DFT results

A substitutional tin impurity at the antimony site (SnSb) (3-fold site) in Sb2AsSe2 (space group No. 12) (1-in-12 replacement) was studied in rVV10, where its substitution energy E_sub equals 0.2 eV.
Within MACE-MPA-0 (machine-learned potential), the neutral arsenic vacancy (VAs) in ordered MoP1.5As0.5 (space group No. 8) (36-atom supercell, elemental reference states) is found to have a defect formation energy of 1.9 eV.
Within hybrid DFT (HSE06), Zr4MoGa3 (space group No. 140) is found to have an enthalpy of formation of -0.5 eV atom⁻¹.
CuAgCl8 (space group C2) was studied in rev-vdW-DF2 (remark: doubtful: two programs disagree under rev-vdW-DF2), where its cell volume per atom equals 27 Å³/atom.
Within rev-vdW-DF2, the (11-20) surface of TaNbCN (space group P3m1) (6.0 Å film) is found to have a density of states within about 0.2 eV of the Fermi energy of 0.634 states/eV per atom.
The neutral iron vacancy (VFe) in HfRu2FeC (space group No. 123) (simulation box of 30 atoms) was studied in PBEsol+DMFT, where its maximum long-time d-shell magnetic moment in the paramagnetic phase equals 1.015 μB and its largest equal-time local magnetic moment of any d shell equals 1.945 μB.
Within DFT (r2SCAN), a neutral Pd vacancy (site 2 of 5) in Mg3Pd12Ag (space group P4/mmm) (32-atom cell) is found to have a density of states within about 0.4 eV of the Fermi energy of 0.796 states/eV per atom.
The neutral aluminum vacancy (VAl) (8-fold site) in RuCu2Al3 (space group No. 123) (24-atom supercell, elemental reference states) was studied in optB88-vdW (remark: doubtful: it includes the strain energy of another functional's geometry), where its defect formation energy equals 0.8 eV.
The (001) surface of Hf4AuS8 (space group F-43m) (10.4 Å film) was studied in DFT (r2SCAN), where its vacuum work function equals 4.6 eV.
Within DFT (r2SCAN), a neutral In-on-Ca antisite in SrCaPd4In2 (space group P-6m2) (32-atom cell, from the pure elements) (remark: doubtful) is found to have a defect formation energy of 1.1 eV.
Within DFT (r2SCAN), a substitutional tin impurity at the indium site (SnIn) (site 1 of 4) in In4GaAlSb6 (space group No. 5) (1-in-12 replacement) is found to have a lattice parameter a of 8.141 Å, a cell length b of 24.44 Å, a unit-cell parameter c of 3.184 Å, a doped-site bond distance d_avg, averaged over the 6 nearest neighbours of 3.078 Å and a volumetric strain based on volume per atom of 0.299 %.
The neutral gallium vacancy (VGa) (next to 3 As and 1 P) in ordered GaP0.6As0.4 (space group No. 44) (50-atom supercell, elemental reference states) was studied in hybrid DFT (HSE06) (remark: doubtful: it includes the strain energy of another functional's geometry), where its defect formation energy equals 4.6 eV.
A neutral S vacancy (site 1 of 2) in Hf3S5Te (space group P31m) (27-atom cell, from the pure elements) was studied in r2SCAN+D3(BJ)-ATM, where its defect formation energy equals 4.5 eV.
Within DFT (PBEsol), a neutral Ca-on-Au antisite in SrCa3Au4 (space group P4/mmm) (32-atom cell, from the pure elements) is found to have a defect formation energy of 1.8 eV.
SrRu2IrGa4 (space group No. 166) was studied in DFT (r2SCAN), where its density of states within about 0.4 eV of the Fermi energy equals 0.488 states/eV per atom.
The (110) face of AlVO4 (space group No. 63) (thickness t = 13.6 Å) was studied in r2SCAN-L, where its electron affinity (EA) equals 6.3 eV.